Simulation summary

Crystal & Symmetry & System & Method & Substitutional energy [eV] \\
\hline
CV2 & P-3m1 & Au on the vanadium site (Au_V), 1/18 substitution & vdW-DF3-opt1 & 2.91 \\